Computed values

We ran r2SCAN on MgHf2Ni4Al (space group P-3m1) and found that its ΔEf is -0.47 eV per atom.
We ran PET-OMat-S (machine-learned potential) on monoclinic Ta₉Ir (space group C2/m) and found that its ΔEf is -0.17 eV per atom.
When rhombohedral CsInS₂ (space group R-3m) is calculated with LAK, the ΔEf is -1.15 eV per atom.
When rhombohedral Ca₂Rh₃Pt (space group R-3m) is calculated with PET-OMat-S (machine-learned potential), the ΔEf is -0.58 eV per atom.
When tetragonal KGaTe₂ (space group I-42d) is calculated with HSE06 (remark: doubtful: it includes the strain energy of another functional's geometry), the ΔEf is -0.79 eV per atom.
When AlSeF (space group C2/m) is calculated with HSE06+D3(BJ) (remark: doubtful: it includes the strain energy of another functional's geometry), the ΔEf is -2.01 eV per atom.
We ran LDA on C10H6In2F4N4 (space group C2/m) (remark: doubtful: it includes the strain energy of another functional's geometry) and found that its ΔEf is -0.31 eV per atom.
When trigonal La₂SiBr₂ (space group P-3m1) is calculated with r2SCAN+D3(BJ), the ΔEf is -1.76 eV per atom.
We ran PBEsol on tetragonal Ru₂CuAl₂Ga (space group I4/mmm) and found that its ΔEf is -0.47 eV per atom.
We ran PBEsol on cubic TbNi₄Au (space group F-43m) and found that its ΔEf is -0.41 eV per atom.
We ran LDA on orthorhombic Mg₂SnS₄ (space group Cmc2₁) (remark: doubtful: it includes the strain energy of another functional's geometry) and found that its ΔEf is -1.06 eV per atom.
When SrAu4Bi4 (space group I4/m) is calculated with HSE06, the ΔEf is -0.24 eV per atom.
When trigonal Au₇Ag₂ (space group P-31m) is calculated with LDA (remark: doubtful: it includes the strain energy of another functional's geometry), the ΔEf is 0.00 eV per atom.
We ran LDA on orthorhombic K₂PdF₃Cl (space group Amm2) (remark: doubtful: it includes the strain energy of another functional's geometry) and found that its ΔEf is -2.11 eV per atom.
When CaTiCl5 (space group C2/c) is calculated with r2SCAN+D3(BJ), the ΔEf is -2.26 eV per atom.
When rhombohedral Sc₄SeS₂ (space group R-3m) is calculated with mBEEF (remark: doubtful: it includes the strain energy of another functional's geometry), the ΔEf is -1.61 eV per atom.
When trigonal Pb₂Zn₂Se₃Te (space group P3m1) is calculated with PET-OMat-S (machine-learned potential), the ΔEf is -0.46 eV per atom.
We ran r2SCAN on tetragonal La₂VAlO₆ (space group P4/mmm) and found that its ΔEf is -3.42 eV per atom.
We ran PET-OMat-S (machine-learned potential) on tetragonal TiCr₅In₂ (space group P-4m2) and found that its ΔEf is 0.33 eV per atom.
We ran PBEsol on La2Zn6SiGe (space group Amm2) and found that its ΔEf is -0.49 eV per atom.
When tetragonal CoGaAl (space group P4₂/mmc) is calculated with SevenNet-l3i5 (machine-learned potential), the ΔEf is -0.46 eV per atom.
When rhombohedral In₄Al₃P₄Bi₃ (space group R3m) is calculated with MACE-MPA-0 (machine-learned potential), the ΔEf is -0.12 eV per atom.
When monoclinic NiTlSe (space group C2/m) is calculated with PBEsol, the ΔEf is -0.20 eV per atom.
When orthorhombic Zn₂PtO₄ (space group Imma) (ordered Imma structure with 62% unlike-atom pairs) is calculated with r2SCAN, the ΔEf is -0.82 eV per atom.
When tetragonal HfFeIr₂Co₂Ga₂ (space group P-4m2) is calculated with HSE06 (remark: doubtful: it includes the strain energy of another functional's geometry), the ΔEf is -0.61 eV per atom.
We ran r2SCAN on tetragonal BaRu₂SbP (space group I4mm) and found that its ΔEf is -0.80 eV per atom.
We ran PBEsol on Co2Pt7 (space group P-31m) and found that its ΔEf is -0.04 eV per atom.
We ran r2SCAN+D3(BJ) on rhombohedral AlInS₃ (space group R3m) and found that its ΔEf is -0.99 eV per atom.
We ran HSE06 on tetragonal CuAlSnSe₄ (space group I-4) and found that its ΔEf is -0.63 eV per atom.
We ran HSE06 on tetragonal TaNb₄Mo₅ (space group P4/mmm) (remark: doubtful: it includes the strain energy of another functional's geometry) and found that its ΔEf is -0.16 eV per atom.
We ran MS0 on rhombohedral HgTl₄P₄Te (space group R3m) and found that its ΔEf is 0.13 eV per atom.
When trigonal Mn₃Pb₃Se₅Te (space group P3m1) is calculated with r2SCAN, the ΔEf is -0.70 eV per atom.